Calculated properties

the pristine monoclinic WO3(001) slab after adding 0.9 HCl per nm² as adsorbate (1.08 nm² cell) was studied in r2SCAN+rVV10 (remark: from a provisional projection), where its ⟨ICOHP⟩ of H–O bonds, added H bound to 1 O equals -8.20 eV and its average covalent bond order ICOBI between H and O for newly added H bonded to 1 O equals 0.63.
initially bare α-MoO3(010), after adsorbing 10.8 HBr per nm² (1.29 nm² cell) was studied in r2SCAN+rVV10 (remark: a rebuilt layer, which a real surface needn't reach; from a provisional projection; the slab may be too thin), where its ⟨ICOHP⟩ of H–O bonds, added H bound to 1 O equals -8.68 eV and its average covalent bond order ICOBI between H and O for newly added H bonded to 1 O equals 0.68.
pristine rutile GeO2(110) after adsorption of 0.9 HF/nm² (1.07 nm² cell) was studied in r2SCAN+rVV10 (remark: from a provisional projection; sensitive to the slab's thickness), where its ⟨ICOHP⟩ of H–O bonds, added H bound to 1 O equals -9.12 eV and its average covalent bond order ICOBI between H and O for newly added H bonded to 1 O equals 0.75.
Within r2SCAN+rVV10, initially bare rutile SnO2(110), after adsorbing 0.8 HF per nm² (1.29 nm² cell) (remark: from a provisional projection; sensitive to the slab's thickness) is found to have a ⟨ICOHP⟩ of H–O bonds, added H bound to 1 O of -9.20 eV and an average covalent bond order ICOBI between H and O for newly added H bonded to 1 O of 0.75.